Computed values

Formula; Symmetry; Functional; Remark; Formation energy from the elements [eV atom⁻¹]
ordered Ba₀.₅Sr₀.₅Pb₂Te₃; C2/m; WC; doubtful: it includes the strain energy of another functional's geometry; -0.81
Lu-Zn-In compound LuZn₂In; Fm-3m; r2SCAN+SOC; -; -0.25
C1 Hf2 S1; R3m; WC; -; -1.42
Cd1 Pb3 Se3 Te1; R3m; HSE06; -; -0.49
MgCd₂Zn₃S₆ (magnesium cadmium zinc sulfide); Pmm2; PET-OMAD-S+D3(BJ) (machine-learned potential); -; -0.89
ordered W₀.₂₅Mo₀.₇₅S₁.₅Te₀.₅; P3m1; MS0; doubtful: it includes the strain energy of another functional's geometry; -0.61
CaCo₃B₂ (calcium cobalt boride); P6/mmm; HSE06; doubtful: it includes the strain energy of another functional's geometry; -0.08
HgZn3Se2Te2; P3m1; PBEsol+D3; doubtful: it includes the strain energy of another functional's geometry; -0.35
W-Zn-Ga compound WZn₂Ga; P4/mmm; PBEsol; -; 0.16
Cu2Al3; P-3m1; LAK; -; -0.15
Br4 I2 In1 Mg1 Tl1; C2; LDA; doubtful: it relaxed to a cell whose proportions differ from the given one's by over 8%; -1.43
Sr2SnSe3; P-3m1; MACE-MPA-0 (machine-learned potential); -; -1.50
Pt-Au-Zn compound Pt₂AuZn; Pmm2; HSE06; doubtful: it includes the strain energy of another functional's geometry; -0.29
Cu3In2; C2/m; PET-OMAD-S (machine-learned potential); doubtful: it relaxed to a cell whose proportions differ from the given one's by over 8%; 0.09
Fe-Co-Pb compound FeCo₂Pb; Fm-3m; HSE06; -; 0.11
Ca₂PdAgP₂ (calcium palladium silver phosphide); P-6m2; r²SCAN; -; -0.98
NbPd; P4/nmm; LDA; -; -0.30
Y-Sc-Ag compound YSc₃Ag₆; Amm2; PBEsol; -; -0.30
B3 N4 Ti1; Pm; LDA; doubtful: it includes the strain energy of another functional's geometry; -1.50
Au-Ni compound AuNi; Pm-3m; r²SCAN; -; 0.15
Sc2GeTe; R3m; LDA; -; -1.04
Cl1 Mg1 O1; C2/m; r2SCAN+rVV10; doubtful: it includes the strain energy of another functional's geometry; -1.99
CdZn3Se3Te; R3m; r2SCAN+D3(BJ)-ATM; doubtful: it includes the strain energy of another functional's geometry; -0.72
Mg5ZnSe2Te4; P3m1; PBEsol; -; -0.86